First-principles data

Crystal & Space group & Method & Remark & Highest phonon wavenumber at q = 0 (without LO–TO splitting) [cm^-1] \\
\hline
TiGeF6 & #225 & r²SCAN+U & has imaginary modes; without LO-TO splitting & 619 \\
Sr2Zn3As2O2 & #139 & r2SCAN & without LO-TO splitting & 480 \\
Rb2ZnBr4 (rubidium zinc bromide) & #14 & r²SCAN+rVV10 & without LO-TO splitting & 233 \\
In3PS3 & #31 & r²SCAN+rVV10 & without LO-TO splitting & 378 \\
MnOF & C2/m & r²SCAN+U & without LO-TO splitting & 757 \\
Ba2VO3F & #59 & r²SCAN+U & without LO-TO splitting & 640 \\
AgNO3 & R3c & r2SCAN & without LO-TO splitting & 1342 \\
CoZrF6 (cobalt zirconium fluoride) & #166 & r²SCAN+U & has imaginary modes; without LO-TO splitting & 660 \\
BaSrVS4 (barium strontium vanadium sulfide) & #11 & r²SCAN+rVV10 & without LO-TO splitting & 478 \\
V3O3(PO4) & #160 & r²SCAN+U & has imaginary modes; without LO-TO splitting & 1090 \\
Mo2Te3Se & #187 & r²SCAN+rVV10 & without LO-TO splitting & 334 \\
BaPdWO6 (barium palladium tungsten oxide) & #149 & r2SCAN & without LO-TO splitting & 769 \\
Sc2V3O8 (scandium vanadium oxide) & #2 & r²SCAN+U & without LO-TO splitting & 712 \\
Ca2SiSe4 & #40 & r²SCAN+rVV10 & without LO-TO splitting & 438 \\
CsB3H8 & Cmcm & r2SCAN & without LO-TO splitting & 2555 \\
CaNiGe2 (calcium nickel germanide) & #63 & r2SCAN & without LO-TO splitting & 276 \\
IrF3 (iridium fluoride) & #227 & r2SCAN & without LO-TO splitting & 604 \\
Dy2O2Te & #139 & r2SCAN & without LO-TO splitting & 527 \\
L21 Au2ZrIn & - & r2SCAN & without LO-TO splitting & 132 \\
CsHoCoSe3 (cesium holmium cobalt selenide) & #63 & r²SCAN+rVV10 & without LO-TO splitting & 250 \\
MnAl2Se3S & #1 & r2SCAN & without LO-TO splitting & 414 \\
Ca2CdAs2 (calcium cadmium arsenide) & #36 & r²SCAN+rVV10 & without LO-TO splitting & 249 \\
BaSrTi2O6 (barium strontium titanium oxide) & #107 & r2SCAN & has imaginary modes; without LO-TO splitting & 803 \\
LaCuZnAs2 (lanthanum copper zinc arsenide) & #156 & r2SCAN & without LO-TO splitting & 213 \\
NiBi3 & Pnma & r²SCAN+rVV10 & without LO-TO splitting & 204 \\
ZnBeS2 (zinc beryllium sulfide) & #8 & r2SCAN & without LO-TO splitting & 562 \\
Ca2NiTiO6 (calcium nickel titanium oxide) & #148 & r²SCAN+U & without LO-TO splitting & 792 \\
Al2SeS2 & #109 & r²SCAN+rVV10 & without LO-TO splitting & 509 \\
BaBi2SnS6 & R3 & r²SCAN+rVV10 & without LO-TO splitting & 316 \\
Ba3Si6O9N4 & #143 & r2SCAN & without LO-TO splitting & 1045 \\
K2YNb5O15 (potassium yttrium niobium oxide) & #65 & r2SCAN & has imaginary modes; without LO-TO splitting & 919 \\
NbPt2 intermetallic & #71 & r2SCAN & without LO-TO splitting & 194 \\